DFT results

crystal	system	theory	remark	result
a shorted capacitor of wurtzite Al0.67Sc0.33N (0001) between Mo(110) electrodes	8 cation planes thick, ordered alloy with zigzag chains of the rarer cation, bcc Mo strained to fit the film, abrupt single-domain model, with 1/3 N added for each outermost cation at its top interface	r2SCAN+rVV10	not checked against measurements; an electrode reconstructed; such voltages were far off in lab checks, mostly with the wrong sign	V_built-in (top-electrode minus bottom-electrode electron barrier, zero electric displacement) 0.14 V
adsorbed XeF2 on hydroxylated bixbyite-type In2O3(111), 3.4 bridging OH/nm²	coverage 0.56 per nm², intact	r2SCAN+rVV10	at best metastable, as a reacted form is lower in r2SCAN+rVV10	surface deformation energy 0.07 eV; adsorbate deformation energy 0.03 eV; ΔE_int of the deformed adsorbate and slab -0.84 eV; Ec^nl contribution to E_ads -0.26 eV; adsorption-induced change in zero-point energy 0.02 eV; maximum adsorbate vibrational wavenumber (harmonic approximation) 506 cm^-1
shorted FeCAP made of (001)-oriented Pca21 Hf0.5Zr0.5O2 and (100)-oriented, oxygen-terminated RuO2 electrodes	8 cation planes thick, ordered alloy, rutile RuO2 strained to fit the film, abrupt single-domain model, polarization counted from cubic fluorite, with 1/2 O added for each outermost cation at its top interface, polarized away from the top interface, planes counted from the interface that the polarization points away from	r2SCAN+rVV10	not checked against measurements; the film became distorted at an interface	N(EF) in cation plane 1 0.055 per eV per cation; N(EF) in cation plane 2 0.0037 per eV per cation; N(EF) in cation plane 3 0.00047 per eV per cation; N(EF) in cation plane 4 4.4e-05 per eV per cation; N(EF) in cation plane 5 2e-05 per eV per cation; N(EF) in cation plane 6 0.00017 per eV per cation
cuprite copper(I) oxide	H(i)-Na(Cu) associate, charge +1, C1 symmetry, atom: the defect's H, with 1 O and 1 Na as neighbours	r²SCAN	the structure may be metastable in r2SCAN	maximum eigenvalue of the atom's 3×3 on-site Hessian block (all other atoms frozen) 39.6 eV/Å²; middle eigenvalue of the on-site force-constant matrix with all other atoms held fixed 2.59 eV/Å²; smallest eigenvalue of the on-site force-constant matrix with all other atoms held fixed 1.74 eV/Å²; EZP(H) − EZP(D) in the harmonic approximation 84 meV